crystal, case, theory, remark, result
"bare tetragonal SrTiO3(001), TiO2-ended", "ordered monolayer of the carboxylic acid C9H18O2 (R-COOH → RCOO* + H*, R = octyl, H* on a surface anion), 3-molecule cell, 4.95 molecules/nm²", optB88-vdW on rev-vdW-DF2 geometries, not checked against measurements, SAM formation energy per molecule vs the unfunctionalized surface and gas-phase precursor (negative if exothermic) -2.73 eV
pristine Mo(110), "ordered monolayer of the phosphonic acid C7H9O3P (R-PO(OH)2 → RPO3H* + ½ H2, R = benzyl), 2-molecule cell, 4.77 molecules/nm²", optB88-vdW on rev-vdW-DF2 geometries, not checked against measurements, SAM formation energy per molecule vs the unfunctionalized surface and gas-phase precursor (negative if exothermic) -3.26 eV
bare Rh(111), "ordered monolayer of the amine C12H27N (R-NH2 → RNH2*, R = dodecyl), 4.02 molecules per nm², 1 per cell", r2SCAN+rVV10 on rev-vdW-DF2 geometries, not checked against measurements, SAM formation energy per molecule vs the unfunctionalized surface and gas-phase precursor (negative if exothermic) -2.26 eV; work function Φ of the uncoated substrate 5.24 eV
4H-SiC (0001) bearing a single OH on each uppermost Si atom, "ordered monolayer of the silanetriol C6H8O3Si (O-H* + R-Si(OH)3 → O-Si(OH)2R* + H2O, R = phenyl), 2-molecule cell, 4.88 molecules/nm²", r2SCAN+rVV10 on rev-vdW-DF2 geometries, not checked against measurements; on the hexagonally stacked one of this polytype's two terraces; the silanes aren't cross-linked, SAM formation energy per molecule vs the unfunctionalized surface and gas-phase precursor (negative if exothermic) 0.24 eV
"β-Ga₂O₃, clean (010) surface", "ordered monolayer of the carboxylic acid C13H26O2 (R-COOH → RCOO* + H*, R = dodecyl, H* on a surface anion), 3-molecule cell, 4.37 molecules/nm²", BEEF-vdW on rev-vdW-DF2 geometries, "not checked against measurements; the uncoated surface has a lower, rebuilt form", SAM formation energy per molecule vs the unfunctionalized surface and gas-phase precursor (negative if exothermic) -2.81 eV
bare wurtzite ZnO(10-10), "ordered monolayer of the amine C8H19N (R-NH2 → RNH2*, R = octyl), 3.98 molecules per nm², 2 per cell", r2SCAN+rVV10 on rev-vdW-DF2 geometries, not checked against measurements, SAM formation energy per molecule vs the unfunctionalized surface and gas-phase precursor (negative if exothermic) -2.07 eV
"bare CoSi2(111), ending in a Si-Co-Si trilayer", "ordered monolayer of the carboxylic acid C7H6O2 (R-COOH → RCOO* + ½ H2, R = phenyl), 2-molecule cell, 3.28 molecules/nm²", rev-vdW-DF2, not checked against measurements, SAM formation energy per molecule vs the unfunctionalized surface and gas-phase precursor (negative if exothermic) -1.39 eV; area-normalized reaction energy with respect to the uncoated substrate and the vapor (negative values favorable) -4.5 eV/nm²; work function Φ of the uncoated substrate 5.32 eV
bare Co(0001), "ordered monolayer of the thiol C12H26S (R-SH → RS* + ½ H2, R = dodecyl), 5.44 molecules per nm², 2 per cell", rev-vdW-DF2, not checked against measurements, SAM formation energy per molecule vs the unfunctionalized surface and gas-phase precursor (negative if exothermic) -2.67 eV; area-normalized reaction energy with respect to the uncoated substrate and the vapor (negative values favorable) -14.5 eV/nm²; work function Φ of the uncoated substrate 5.23 eV